r²SCAN gives Al2GeS (space group I-42d, tetragonal) a strongest IR peak position of 340 1/cm, a maximum IR mode intensity of 646 km/mol, an IR intensity summed over all modes of 1913 km/mol and a maximum polar-mode LO frequency ω_LO of 428 1/cm.